DFT (r2SCAN) gives Pt3In2Si in Cmcm an electrons per atom (filled shells, Si 3p) of 2.7 and a band centre from the Fermi level (filled shells, Si 3p) of -4.69 eV. DFT (r2SCAN) predicts that Ca2Ga4Ir3Mn in #115 has an electrons per atom (filled shells, Mn 3d) of 5.5, a band centre from the Fermi level (filled shells, Mn 3d) of -3.18 eV, an electrons per atom (filled shells, Ir 5d) of 8.3, a band centre from the Fermi level (filled shells, Ir 5d) of -2.54 eV, an electrons per atom (filled shells, Ga 4s) of 1.3 and a band centre from the Fermi level (filled shells, Ga 4s) of -6.93 eV. r2SCAN+rVV10 gives Br3La6PSi2 in #12 an electrons per atom (filled shells, P 3p) of 3.7, a band centre from the Fermi level (filled shells, P 3p) of -2.88 eV, an electrons per atom (filled shells, Br 4p) of 5.2 and a band centre from the Fermi level (filled shells, Br 4p) of -6.18 eV. DFT (r2SCAN) predicts that In2Rh3Zn2 in #12 has an electrons per atom (filled shells, Rh 4d) of 8.6, a band centre from the Fermi level (filled shells, Rh 4d) of -2.04 eV, an electrons per atom (filled shells, Zn 3d) of 10, a band centre from the Fermi level (filled shells, Zn 3d) of -7.05 eV, an electrons per atom (filled shells, In 5s) of 1.1 and a band centre from the Fermi level (filled shells, In 5s) of -6.32 eV. DFT (r2SCAN) gives Ge2NbZr2 in #127 an electrons per atom (filled shells, Ge 4p) of 2.9 and a band centre from the Fermi level (filled shells, Ge 4p) of -3.16 eV. DFT (r2SCAN) predicts that InLa2Zn in #123 has an electrons per atom (filled shells, La 5d) of 2.4, a band centre from the Fermi level (filled shells, La 5d) of -1.57 eV, an electrons per atom (filled shells, La 4f) of 0.1, a band centre from the Fermi level (filled shells, La 4f) of -0.91 eV, an electrons per atom (filled shells, Zn 3d) of 9.9 and a band centre from the Fermi level (filled shells, Zn 3d) of -7.14 eV. DFT (r2SCAN) gives AsF7Rb3 in #127 an electrons per atom (filled shells, F 2p) of 5.6 and a band centre from the valence band top (filled shells, F 2p) of -5.00 eV. DFT (r2SCAN) predicts that Ru6TaZr5 in #71 has an electrons per atom (filled shells, Zr 4d) of 2.9, a band centre from the Fermi level (filled shells, Zr 4d) of -3.22 eV, an electrons per atom (filled shells, Ta 5d) of 3.7, a band centre from the Fermi level (filled shells, Ta 5d) of -3.45 eV, an electrons per atom (filled shells, Ru 4d) of 7.4 and a band centre from the Fermi level (filled shells, Ru 4d) of -3.13 eV. DFT (r2SCAN) predicts that HfPd in Pm-3m has an electrons per atom (filled shells, Hf 5d) of 2.9, a band centre from the Fermi level (filled shells, Hf 5d) of -2.75 eV, an electrons per atom (filled shells, Pd 4d) of 9.1 and a band centre from the Fermi level (filled shells, Pd 4d) of -4.06 eV. DFT (r2SCAN) gives Au8Fe in #139 an electrons per atom (filled shells, Fe 3d) of 6.5, a band centre from the Fermi level (filled shells, Fe 3d) of -3.08 eV, an electrons per atom (filled shells, Au 5d) of 9.8 and a band centre from the Fermi level (filled shells, Au 5d) of -4.42 eV. DFT (r2SCAN) predicts that Zr5TiN6 in C2/m has an electrons per atom (filled shells, Zr 4d) of 2.4, a band centre from the Fermi level (filled shells, Zr 4d) of -4.38 eV, an electrons per atom (filled shells, Ti 3d) of 2.5, a band centre from the Fermi level (filled shells, Ti 3d) of -3.35 eV, an electrons per atom (filled shells, N 2p) of 4.2 and a band centre from the Fermi level (filled shells, N 2p) of -5.32 eV. r2SCAN+rVV10 predicts that C3F2K2O9Pb3 in #194 has an electrons per atom (filled shells, C 2p) of 1.4, a band centre from the valence band top (filled shells, C 2p) of -5.98 eV, an electrons per atom (filled shells, O 2p) of 4.8, a band centre from the valence band top (filled shells, O 2p) of -3.24 eV, an electrons per atom (filled shells, F 2p) of 5.6 and a band centre from the valence band top (filled shells, F 2p) of -3.41 eV. DFT (r2SCAN) gives P2Sb2TiZr3 in #156 an electrons per atom (filled shells, Zr 4d) of 3.2, a band centre from the Fermi level (filled shells, Zr 4d) of -2.73 eV, an electrons per atom (filled shells, Ti 3d) of 3.0, a band centre from the Fermi level (filled shells, Ti 3d) of -2.16 eV, an electrons per atom (filled shells, Sb 5s) of 1.6 and a band centre from the Fermi level (filled shells, Sb 5s) of -9.65 eV. DFT (r2SCAN) gives CaIn5Mg4 in #123 an electrons per atom (filled shells, In 5s) of 1.5, a band centre from the Fermi level (filled shells, In 5s) of -5.35 eV, an electrons per atom (filled shells, In 5p) of 2.7 and a band centre from the Fermi level (filled shells, In 5p) of -2.72 eV. DFT (r2SCAN) gives lead(II) arsenite in #14 an electrons per atom (filled shells, As 4p) of 1.8, a band centre from the valence band top (filled shells, As 4p) of -3.91 eV, an electrons per atom (filled shells, O 2p) of 4.9 and a band centre from the valence band top (filled shells, O 2p) of -3.32 eV. r2SCAN+rVV10 gives InOY3 in #40 an electrons per atom (filled shells, Y 4d) of 1.7, a band centre from the Fermi level (filled shells, Y 4d) of -2.04 eV, an electrons per atom (filled shells, In 5s) of 1.2, a band centre from the Fermi level (filled shells, In 5s) of -5.51 eV, an electrons per atom (filled shells, In 5p) of 2.7 and a band centre from the Fermi level (filled shells, In 5p) of -1.53 eV.